## CaIn3 (space group Pm-3m)
MACE-MPA-0 (machine-learned potential) results
Voigt–Reuss–Hill shear modulus: 18.09 GPa
Young's modulus (Voigt–Reuss–Hill average): 45.20 GPa
elastic tensor component C11: 50.32 GPa
elastic tensor component C12: 19.94 GPa
elastic tensor component C44: 20.32 GPa
Voigt-Reuss-Hill Poisson ratio ν_VRH: 0.249

## BaSnBiTaO₆ (space group Cm)
PBEsol results
Voigt–Reuss–Hill shear modulus: 26.99 GPa
Young's modulus (Voigt–Reuss–Hill average): 73.42 GPa
Voigt-Reuss-Hill Poisson ratio ν_VRH: 0.360
longitudinal acoustic velocity (polycrystalline average): 3.978 km/s
isotropic aggregate VS: 1.861 km/s

## W2TaAl (space group P42/mmc)
PET-OMAD-S (machine-learned potential) results
Voigt–Reuss–Hill shear modulus: 108.1 GPa
Young's modulus (Voigt–Reuss–Hill average): 278.5 GPa
elastic tensor component C11: 428.7 GPa
elastic tensor component C12: 125.7 GPa
elastic tensor component C13: 117.9 GPa
elastic tensor component C33: 393.7 GPa

## InGa₃P₃Sb (space group P3m1)
PET-MAD-S 1.6 (machine-learned potential) results
Voigt–Reuss–Hill shear modulus: 36.98 GPa
Young's modulus (Voigt–Reuss–Hill average): 93.45 GPa
elastic tensor component C11: 115.6 GPa
elastic tensor component C12: 45.09 GPa
elastic tensor component C13: 30.84 GPa
elastic tensor component C33: 149.3 GPa

## CdTiN₂ (space group R3̄m)
MACE-MPA-0 (machine-learned potential) results
Voigt–Reuss–Hill shear modulus: 37.71 GPa
Young's modulus (Voigt–Reuss–Hill average): 106.1 GPa
elastic tensor component C11: 333.0 GPa
elastic tensor component C12: 134.1 GPa
elastic tensor component C13: 129.1 GPa
elastic tensor component C33: 273.2 GPa

## In₂BiSbO₈ (space group Immm)
MACE-MPA-0 (machine-learned potential) results
Voigt–Reuss–Hill shear modulus: 63.72 GPa
Young's modulus (Voigt–Reuss–Hill average): 166.4 GPa
Voigt-Reuss-Hill Poisson ratio ν_VRH: 0.306
longitudinal acoustic velocity (polycrystalline average): 5.653 km/s
isotropic aggregate VS: 2.991 km/s
elastic-constant Debye temperature TD: 419.3 K

## Zr₃TiBi₂Sb₂ (space group P3m1)
PET-OMat-S (machine-learned potential) results
Voigt–Reuss–Hill shear modulus: 34.84 GPa
Young's modulus (Voigt–Reuss–Hill average): 91.38 GPa
elastic tensor component C11: 107.6 GPa
elastic tensor component C12: 59.71 GPa
elastic tensor component C13: 71.90 GPa
elastic tensor component C33: 106.5 GPa

## CaZrN2 (space group R-3m)
PET-OMAD-S (machine-learned potential) results
Voigt–Reuss–Hill shear modulus: 127.6 GPa
Young's modulus (Voigt–Reuss–Hill average): 303.8 GPa
elastic tensor component C11: 351.4 GPa
elastic tensor component C12: 80.90 GPa
elastic tensor component C13: 68.27 GPa
elastic tensor component C33: 336.4 GPa

## Mg2Si2P3Sb (space group C2)
SevenNet-l3i5 (machine-learned potential) results
Voigt–Reuss–Hill shear modulus: 22.97 GPa
Young's modulus (Voigt–Reuss–Hill average): 61.18 GPa
Voigt-Reuss-Hill Poisson ratio ν_VRH: 0.332
longitudinal acoustic velocity (polycrystalline average): 5.663 km/s
isotropic aggregate VS: 2.841 km/s
elastic-constant Debye temperature TD: 332.2 K

## Ba₃SrSi₂S₈ (space group C2)
PBEsol results
Voigt–Reuss–Hill shear modulus: 16.75 GPa
Young's modulus (Voigt–Reuss–Hill average): 43.35 GPa
Voigt-Reuss-Hill Poisson ratio ν_VRH: 0.294
longitudinal acoustic velocity (polycrystalline average): 3.987 km/s
isotropic aggregate VS: 2.152 km/s

## Zn₇S₂Se₃Te₂ (space group R3m)
PET-MAD-S 1.6+D3(BJ) (machine-learned potential) results
Voigt–Reuss–Hill shear modulus: 29.47 GPa
Young's modulus (Voigt–Reuss–Hill average): 76.31 GPa
elastic tensor component C11: 107.2 GPa
elastic tensor component C12: 41.16 GPa
elastic tensor component C13: 35.96 GPa
elastic tensor component C33: 117.8 GPa

## Cd₃BeSeTe₃ (space group R3m)
PBEsol results
Voigt–Reuss–Hill shear modulus: 16.43 GPa
Young's modulus (Voigt–Reuss–Hill average): 44.07 GPa
elastic tensor component C11: 67.58 GPa
elastic tensor component C12: 32.27 GPa
elastic tensor component C13: 32.54 GPa

## Rb₄CdP₂ (space group R3̄m)
SevenNet-0 (machine-learned potential) results
Voigt–Reuss–Hill shear modulus: 6.24 GPa
Young's modulus (Voigt–Reuss–Hill average): 16.17 GPa
elastic tensor component C11: 20.71 GPa
elastic tensor component C12: 8.31 GPa
elastic tensor component C13: 8.93 GPa
elastic tensor component C33: 26.01 GPa

## TaIn3 (space group I4/mmm)
PET-OMat-S (machine-learned potential) results
Voigt–Reuss–Hill shear modulus: 40.08 GPa
Young's modulus (Voigt–Reuss–Hill average): 104.2 GPa
elastic tensor component C11: 139.1 GPa
elastic tensor component C12: 74.73 GPa
elastic tensor component C13: 48.13 GPa
elastic tensor component C33: 157.5 GPa

## CaMgPt₂Al (space group I4̄m2)
SevenNet-0 (machine-learned potential) results
Voigt–Reuss–Hill shear modulus: 22.33 GPa
Young's modulus (Voigt–Reuss–Hill average): 62.35 GPa
elastic tensor component C11: 106.7 GPa
elastic tensor component C12: 82.87 GPa
elastic tensor component C13: 96.55 GPa
elastic tensor component C33: 185.5 GPa

## AlPOTeSe₂ (space group P1)
MACE-MPA-0 (machine-learned potential) results
Voigt–Reuss–Hill shear modulus: 13.94 GPa
Young's modulus (Voigt–Reuss–Hill average): 34.75 GPa
highest Γ-point phonon frequency of the simulation cell: 888.4 cm⁻¹
E_mix (ref. AlPOSe₃ and AlPOTe₃, both P1): 6.978 meV per atom
Voigt-Reuss-Hill Poisson ratio ν_VRH: 0.246
longitudinal acoustic velocity (polycrystalline average): 3.347 km/s

## Na₄Ni₃Pd₃ (space group Cm)
r²SCAN results
remark: doubtful
Voigt–Reuss–Hill shear modulus: 21.34 GPa
Young's modulus (Voigt–Reuss–Hill average): 56.53 GPa
highest Γ-point phonon frequency of the simulation cell: 290.5 cm⁻¹
E_mix (ref. Na₂Pd₃ and Na₂Ni₃, both Immm): -7.255 meV per atom
Voigt-Reuss-Hill Poisson ratio ν_VRH: 0.325
longitudinal acoustic velocity (polycrystalline average): 3.986 km/s

## Cs₂Ca₂AsBi (space group P4mm)
PBEsol results
Voigt–Reuss–Hill shear modulus: 9.97 GPa
Young's modulus (Voigt–Reuss–Hill average): 25.34 GPa
elastic tensor component C11: 38.98 GPa
elastic tensor component C12: 6.01 GPa
elastic tensor component C13: 11.82 GPa

## Au₂HgSnSSe₃ (space group Cm)
PET-OMAD-S (machine-learned potential) results
Voigt–Reuss–Hill shear modulus: 11.15 GPa
Young's modulus (Voigt–Reuss–Hill average): 30.19 GPa
Voigt-Reuss-Hill Poisson ratio ν_VRH: 0.354
longitudinal acoustic velocity (polycrystalline average): 2.483 km/s
isotropic aggregate VS: 1.182 km/s
elastic-constant Debye temperature TD: 134.4 K

## Cu7Sn (space group Fm-3m)
GFN1-xTB (tight binding) results
Voigt–Reuss–Hill shear modulus: 32.52 GPa
Young's modulus (Voigt–Reuss–Hill average): 88.00 GPa
elastic tensor component C11: 124.4 GPa
elastic tensor component C12: 87.67 GPa
elastic tensor component C44: 47.65 GPa
Voigt-Reuss-Hill Poisson ratio ν_VRH: 0.353

## BaSrZnAsSb (space group Pm)
PBEsol results
Voigt–Reuss–Hill shear modulus: 15.52 GPa
Young's modulus (Voigt–Reuss–Hill average): 40.10 GPa
highest Γ-point phonon frequency of the simulation cell: 258.3 cm⁻¹
E_mix (ref. Ba₂ZnAsSb and Sr₂ZnAsSb, both P21/m): 3.511 meV per atom
Voigt-Reuss-Hill Poisson ratio ν_VRH: 0.292
longitudinal acoustic velocity (polycrystalline average): 3.223 km/s

## BeCdGe2Bi4 (space group I-4)
SevenNet-0 (machine-learned potential) results
Voigt–Reuss–Hill shear modulus: 5.79 GPa
Young's modulus (Voigt–Reuss–Hill average): 16.49 GPa
elastic tensor component C11: 42.52 GPa
elastic tensor component C12: 34.31 GPa
elastic tensor component C13: 32.30 GPa
elastic tensor component C33: 41.44 GPa

## FeMn₂Pt (space group P4/mmm)
PET-OMat-S (machine-learned potential) results
Voigt–Reuss–Hill shear modulus: 79.43 GPa
Young's modulus (Voigt–Reuss–Hill average): 190.5 GPa
elastic tensor component C11: 148.9 GPa
elastic tensor component C12: 37.49 GPa
elastic tensor component C13: 97.06 GPa
elastic tensor component C33: 301.7 GPa

## Sr2Zn3CdO6 (space group C2)
SevenNet-l3i5 (machine-learned potential) results
Voigt–Reuss–Hill shear modulus: 39.63 GPa
Young's modulus (Voigt–Reuss–Hill average): 105.8 GPa
Voigt-Reuss-Hill Poisson ratio ν_VRH: 0.335
longitudinal acoustic velocity (polycrystalline average): 5.197 km/s
isotropic aggregate VS: 2.591 km/s
elastic-constant Debye temperature TD: 362.7 K